First-principles data

r²SCAN + Landauer transport gives Ta at a (112̄2)[11̄00] STGB in hcp Ru (substitutional at Ru site, 1.06 solute atoms/nm²) (remark: this method missed its lab check on pure metals' clean boundaries; may not be converged) a ΔRA relative to the clean boundary of 0.061 fΩ m², an areal resistance of 0.453 fΩ m², a ⟨R⟩, average electron reflection probability of 43.2 % and an area-normalised Landauer conductance, G/A of 0.9544 ×10¹⁵ S/m².
PBEsol + Landauer transport predicts that N_i at the (113) twin boundary in TiSi₂ (C54) (1.4 solute atoms nm⁻², cell setting with a shortest and c longest) (remark: the same calculation in r2SCAN missed its lab check on pure metals' clean boundaries; may not be converged) has a ΔRA relative to the clean boundary of 0.2 fΩ m², an areal resistance of 1.86 fΩ m², a ⟨R⟩, average electron reflection probability of 52.7 % and an area-normalised Landauer conductance, G/A of 0.2839 ×10¹⁵ S/m².
PBEsol + Landauer transport predicts that θ-CuAl₂ symmetric tilt grain boundary (112)[11̄0] with substitutional Cl on Al sites (1.21 solutes per nm² of boundary) (remark: the same calculation in r2SCAN missed its lab check on pure metals' clean boundaries; may include another fault beside the boundary; a lower structure may exist; may not be converged) has a ΔRA relative to the clean boundary of 0.204 fΩ m², an areal resistance of 0.720 fΩ m², a ⟨R⟩, average electron reflection probability of 42.5 % and an area-normalised Landauer conductance, G/A of 0.5905 ×10¹⁵ S/m².
LAK + Landauer transport predicts that zinc at the Σ3 (111) coherent twin boundary with a [11̄0] tilt axis in fcc copper (substitutional at Cu site, 1.51 solute atoms/nm²) (remark: the same calculation in r2SCAN missed its lab check on pure metals' clean boundaries; the solute hardly binds there; the solute's site lies off the boundary plane; may not be converged) has a ΔRA relative to the clean boundary of -0.0059 fΩ m², an areal resistance of 0.0197 fΩ m², a ⟨R⟩, average electron reflection probability of 2.15 % and an area-normalised Landauer conductance, G/A of 1.091 ×10¹⁵ S/m².
r²SCAN + Landauer transport predicts that Ni_Ru substitution at the Σ3 (111)[11̄0] STGB in CsCl-type RuAl (3.24 solutes per nm² of boundary) (remark: this method missed its lab check on pure metals' clean boundaries; the solute hardly binds there; the solute's site lies off the boundary plane; may not be converged) has a ΔRA relative to the clean boundary of -0.32 fΩ m², an areal resistance of 1.19 fΩ m², a ⟨R⟩, average electron reflection probability of 62.2 % and an area-normalised Landauer conductance, G/A of 0.5239 ×10¹⁵ S/m².
LAK + Landauer transport gives P at the Σ3 [11̄0] symmetric tilt grain boundary with (111) boundary plane in bcc W (interstitial, 2.87 solute atoms/nm²) (remark: the same calculation in r2SCAN missed its lab check on pure metals' clean boundaries; the functionals differ widely on the added resistance; may not be converged; the boundary changed form in its last relaxation) a ΔRA relative to the clean boundary of 0.010 fΩ m², an areal resistance of 1.68 fΩ m², a ⟨R⟩, average electron reflection probability of 55.4 % and an area-normalised Landauer conductance, G/A of 0.3287 ×10¹⁵ S/m².
PBEsol + Landauer transport predicts that Cl substituting for Al at the Σ3 (111)[1-10] symmetric tilt grain boundary in CsCl-type NiAl (3.52 solute atoms per nm²) (remark: the same calculation in r2SCAN missed its lab check on pure metals' clean boundaries; the solute changed the boundary's structure; may not be converged) has a ΔRA relative to the clean boundary of 0.478 fΩ m², an areal resistance of 1.16 fΩ m², a ⟨R⟩, average electron reflection probability of 55.7 % and an area-normalised Landauer conductance, G/A of 0.4808 ×10¹⁵ S/m².
LAK + Landauer transport predicts that B replacing Si at a (110) twin boundary in NiSi (MnP-type) (1.47 solutes per nm² of boundary) (remark: the same calculation in r2SCAN missed its lab check on pure metals' clean boundaries; may not be converged) has a ΔRA relative to the clean boundary of 0.020 fΩ m², an areal resistance of 1.20 fΩ m², a ⟨R⟩, average electron reflection probability of 41.9 % and an area-normalised Landauer conductance, G/A of 0.3483 ×10¹⁵ S/m².
r²SCAN + Landauer transport gives the L12 Al₃Sc Σ5 (210)[001] symmetric tilt boundary with Mg replacing Al (0.89 solutes per nm² of boundary) (remark: this method missed its lab check on pure metals' clean boundaries; may not be converged) a ΔRA relative to the clean boundary of 0.1 fΩ m², an areal resistance of 1.64 fΩ m², a ⟨R⟩, average electron reflection probability of 48.6 % and an area-normalised Landauer conductance, G/A of 0.2963 ×10¹⁵ S/m².
PBEsol + spin-orbit coupling + Landauer transport gives Cl at the symmetric Σ9 (221)[11̄0] tilt GB in Ir (fcc) (substitutional at Ir site, 1.13 solute atoms/nm²) (remark: the same calculation in r2SCAN missed its lab check on pure metals' clean boundaries; may not be converged) a ΔRA relative to the clean boundary of 0.032 fΩ m², an areal resistance of 0.704 fΩ m², a ⟨R⟩, average electron reflection probability of 56.9 % and an area-normalised Landauer conductance, G/A of 0.8076 ×10¹⁵ S/m².
PBEsol + Landauer transport gives C substituting for Si at the Σ3 (112)[1-10] symmetric tilt grain boundary in fluorite CoSi2 (0.96 solutes per nm² of boundary) (remark: the same calculation in r2SCAN missed its lab check on pure metals' clean boundaries; may not be converged) a ΔRA relative to the clean boundary of 0.17 fΩ m², an areal resistance of 1.77 fΩ m², a ⟨R⟩, average electron reflection probability of 59.1 % and an area-normalised Landauer conductance, G/A of 0.3340 ×10¹⁵ S/m².
r²SCAN + Landauer transport gives interstitial O at a high-Σ asymmetric grain boundary in bcc Mo (Σ75, (3 4̄ 0)/(2 1̄1 10), 52.2°) (site ranked 119 of 142 by stability with a machine-learned interatomic potential (1 = most stable), 0.67 solute atoms/nm²) (remark: this method missed its lab check on pure metals' clean boundaries) a ΔRA relative to the clean boundary of 0.029 fΩ m², an areal resistance of 0.974 fΩ m², a mean electron reflectivity seen from the (3 4̄ 0) grain of 53.8 %, a mean electron reflectivity seen from the (2 1̄1 10) grain of 53.1 % and an area-normalised Landauer conductance, G/A of 0.5485 ×10¹⁵ S/m².
LAK + Landauer transport predicts that Ta at the Σ5 (310)[001] symmetric tilt grain boundary in fcc Rh (substitutional at Rh site, 1.09 solute atoms/nm²) (remark: the same calculation in r2SCAN missed its lab check on pure metals' clean boundaries; may not be converged) has a ΔRA relative to the clean boundary of 0.039 fΩ m², an areal resistance of 0.542 fΩ m², a ⟨R⟩, average electron reflection probability of 56.3 % and an area-normalised Landauer conductance, G/A of 1.040 ×10¹⁵ S/m².